Computed values

Within LAK on r2SCAN geometries, an O atom (bonded to 1 In and 3 Zn; 3.24 Å from the defect) at an O vacancy (charge +2; the missing O was bonded to 1 In, 1 Ga and 1 Zn; nearest metals Zn at 2.3 Å, Zn at 2.8 Å, Ga at 3.0 Å, Ga at 3.0 Å and In at 3.2 Å) in amorphous InGaZnO₄ generated with a cooling rate of 3 K/ps (remark: such values missed their lab check; a learned potential made the glass) is found to have a ¹⁷O quadrupolar coupling constant C_Q of -1.96 MHz.